DFT results

amorphous In-Ga-Zn oxide (In:Ga:Zn = 1:1:4), In atom (with a share of the trapped electrons; neighbours O at 2.04, 2.17, 2.28 and 2.33 Å; nearest metal In at 2.77 Å; 4.16 Å from the defect) at interstitial H (charge -1; as a hydroxyl; nearest metals Ga at 2.5 Å, Zn at 2.7 Å, In at 2.8 Å, Ga at 3.4 Å and Zn at 3.6 Å) / r²SCAN (remark: such values missed their lab check, which had only other elements; a learned potential made the glass; metals trap two of the electrons, and in HSE06 such forms are almost never as stable as charge +1; includes a lasting rearrangement of the glass) / ¹¹⁵In C_Q -308 MHz / EFG asymmetry parameter η 0.19
amorphous indium gallium oxide with an atomic In:Ga ratio of 1:2, In atom (bonded to 5 O; 2.74 Å from the defect) at an O vacancy holding one H (charge +1; as H on metal; the missing O was bonded to 2 In and 2 Ga; nearest metals Ga at 1.8 Å, Ga at 2.2 Å, In at 2.3 Å, In at 2.7 Å and Ga at 3.5 Å) / r²SCAN (remark: such values missed their lab check, which had only other elements; a learned potential made the glass; includes a lasting rearrangement of the glass) / ¹¹⁵In C_Q 479 MHz / EFG asymmetry parameter η 0.65
amorphous phase of InGaZnO4 (270 K/ps quench), In atom (bonded to 6 O; 3.50 Å from the defect) at an O vacancy (charge 0; the missing O was bonded to 1 In, 2 Ga and 1 Zn; nearest metals Ga at 1.5 Å, Zn at 1.7 Å, Ga at 2.4 Å, In at 2.5 Å and In at 3.5 Å) / HSE06 on r2SCAN geometries (remark: such values missed their lab check, which had only other elements; a learned potential made the glass) / ¹¹⁵In C_Q 147 MHz
amorphous indium zinc oxide with an atomic In:Zn ratio of 1:1, In atom (bonded to 6 O at 2.15 to 2.26 Å), defect-free, quenched sample 1 / r2SCAN with semicore states (remark: such values missed their lab check, which had only other elements; a learned potential made the glass) / ¹¹⁵In C_Q -174 MHz
amorphous multicomponent oxide with In, Ga and Zn cations in a mole ratio of 1:4:1, In atom (with a share of the trapped electrons; neighbours O at 2.09, 2.25, 2.34 and 2.45 Å; nearest metal Ga at 2.61 Å; 1.09 Å from the defect) at an O vacancy (charge 0; the missing O was bonded to 1 In and 2 Ga; nearest metals In at 1.1 Å, Ga at 1.5 Å, Ga at 3.2 Å, Ga at 3.3 Å and Ga at 3.4 Å) / r²SCAN (remark: such values missed their lab check, which had only other elements; a learned potential made the glass; includes a lasting rearrangement of the glass) / ¹¹⁵In C_Q -483 MHz / EFG asymmetry parameter η 0.12
amorphous multicomponent oxide with In, Ga and Zn cations in a mole ratio of 2:1:1, In atom (bonded to 5 O; to 6 O without the defect; 2.23 Å from the defect) at an O vacancy (charge +2; the missing O was bonded to 2 In and 2 Ga; nearest metals In at 2.2 Å, In at 2.5 Å, Ga at 2.5 Å, Ga at 2.6 Å and In at 3.0 Å) / LAK on r2SCAN geometries (remark: such values missed their lab check, which had only other elements; a learned potential made the glass; includes a lasting rearrangement of the glass) / ¹¹⁵In C_Q 255 MHz
amorphous multicomponent oxide with In, Ga and Zn cations in a mole ratio of 10:1:1, In atom (bonded to 5 O; 2.62 Å from the defect) at interstitial H (charge -1; as a hydroxyl; nearest metals In at 2.6 Å, In at 2.6 Å, In at 2.8 Å, In at 2.9 Å and In at 3.0 Å) / r²SCAN (remark: such values missed their lab check, which had only other elements; a learned potential made the glass; it may ionize in a larger cell; metals trap two of the electrons, and in HSE06 such forms are almost never as stable as charge +1; includes a lasting rearrangement of the glass) / ¹¹⁵In C_Q 261 MHz / EFG asymmetry parameter η 0.66
amorphous In-Ga-Zn oxide (In:Ga:Zn = 4:2:3), In atom (bonded to 5 O; 3.26 Å from the defect) at an O vacancy holding two H (charge +2; as one H on metal and a hydroxyl; the missing O was bonded to 4 In; nearest metals In at 2.1 Å, In at 2.3 Å, In at 2.6 Å, In at 2.6 Å and In at 3.3 Å) / LAK on r2SCAN geometries (remark: such values missed their lab check, which had only other elements; a learned potential made the glass) / ¹¹⁵In C_Q -124 MHz